Calculated properties

orthorhombic Pt<sub>3</sub>BaO<sub>6</sub> (space group #65) / r2SCAN / magnetic moment per atom 0.00 μ_B/atom
orthorhombic In<sub>3</sub>Au<sub>7</sub>Pd<sub>8</sub>(115) (space group #38) / r2SCAN+rVV10 / surface formation energy 1.61 J m⁻²
TiSiO4 (space group Cmcm) / HSE06 / magnetic moment per atom 0.00 μ_B/atom
trigonal K<sub>3</sub>Ba<sub>70</sub>B<sub>24</sub>O<sub>72</sub>P<sub>23</sub> (space group #164) / r2SCAN / D<sub>calc</sub> 4.53 g/cm³ / E<sub>hull</sub> (compound itself excluded from the hull) 19 meV/atom / cohesive energy (E<sub>coh</sub>) 5.46 eV per atom
SnTeO4F2 (space group Pbcn) / r2SCAN+rVV10 / enthalpy of formation -1.71 eV per atom
cubic AlPtHfLi (space group #216) / r2SCAN / calculated minimum direct band gap 2.19 eV
tetragonal Sn<sub>6</sub>Ir<sub>4</sub>Sr (space group #121), neutral strontium vacancy (VSr), Sr-rich growth conditions / r2SCAN / formation energy 2.66 eV
MoPt2-type Pt<sub>2</sub>V(001) / r2SCAN / work function Φ 5.10 eV
orthorhombic Al<sub>6</sub>In<sub>6</sub>SbAs<sub>11</sub> (space group #17) / r2SCAN+rVV10 / G 35 GPa / Young's modulus 89 GPa
cubic ZnIn<sub>2</sub>Se<sub>4</sub> (zinc indium selenide) (space group #227) / r2SCAN / G 25 GPa / Young's modulus 67 GPa
tetragonal Ni<sub>4</sub>Fe<sub>3</sub> (space group #139) / r2SCAN / enthalpy of formation -0.03 eV per atom
orthorhombic InOs<sub>3</sub>Sc<sub>4</sub>(130) (space group #65) / r2SCAN / work function Φ 3.95 eV
tetragonal NiCo<sub>3</sub> (space group #129) / r2SCAN / D<sub>calc</sub> 9.12 g/cm³ / E<sub>hull</sub> (compound itself excluded from the hull) 25 meV/atom / cohesive energy (E<sub>coh</sub>) 4.70 eV per atom / DOS at the Fermi level 0.75 per eV per atom
orthorhombic V<sub>2</sub>Bi<sub>24</sub>O<sub>41</sub> (space group #16) / r2SCAN / G 28 GPa / Young's modulus 73 GPa
Zn5Al18O32 (space group Cmm2) / HSE06 / magnetic moment per atom 0.00 μ_B/atom
hexagonal TiSi<sub>2</sub>O<sub>6</sub> (space group #192) / HSE06 / calculated band gap 5.90 eV